Calculated properties

(101) surface of α-cristobalite SiO2 with 4.9 Q³ silanols/nm², band of the Si-O stretch of OH bonded to Hf and Si (one mode per cell) at the reacting site after the step O-HfCl3* + MeNH2 → O-HfCl2(NHMe)* + HCl (earlier: HfCl4 binds at O-H and loses Cl as HCl), 1.6 nm² cell | rev-vdW-DF2 (remark: such values missed their lab check in r2SCAN+rVV10; the product may have lower forms) | harmonic frequency: 807 1/cm